Simulation summary

Compound & Method & Remark & Zero-frequency dielectric constant \\
\hline
amorphous Hf76Ta19Zr5 oxide & DFT (r2SCAN) & a learned potential made the glass & 19.0 \\
non-crystalline 62.1HfO₂–21.4Y₂O₃–16.6Ta₂O₅ (mol%) & DFT (r2SCAN) & a learned potential made the glass & 20.6 \\
Hf0.78Al0.22O1.89 glass & DFT (r2SCAN) & a learned potential made the glass & 17.4 \\
Al0.63Zr0.22Ti0.15O1.69 glass & DFT (r2SCAN) & a learned potential made the glass & 14.3 \\
Al0.52Hf0.27Sc0.16Si0.05O1.66 glass & DFT (r2SCAN) & a learned potential made the glass & 13.0 \\
ZnInSnOx glass (Zn:In:Sn = 54:39:7) & DFT (r2SCAN) & a learned potential made the glass & 14.6 \\
Ga0.64Zn0.19Si0.17O1.49 glass & DFT (r2SCAN) & a learned potential made the glass & 10.7 \\
In0.74Sn0.21Ge0.05O1.63 glass & DFT (r2SCAN) & a learned potential made the glass & 16.1 \\
Si0.5Ti0.25Zn0.25O1.75 glass & DFT (r2SCAN) & a learned potential made the glass & 8.34 \\
In0.73Si0.12Sn0.1Hf0.05O1.64 glass & DFT (r2SCAN) & a learned potential made the glass & 14.6 \\
amorphous B62Ba33Zr5 oxide & DFT (r2SCAN) & a learned potential made the glass & 9.06 \\
In0.54Zr0.26W0.2O1.93 glass & DFT (r2SCAN) & a learned potential made the glass & 18.3 \\